Computed values

| Crystal | Space group | Case | Functional | Result |
|---|---|---|---|---|
| hexagonal CoPd | P-6m2 | uniaxial strain ∥ [0001]: -1.5% | EAM (force field) | volume 13.1 Å³/atom |
| trigonal LaLuO3 | P-3m1 | - | AM05 | hole mass (harmonic mean over directions) 5.657 m_e |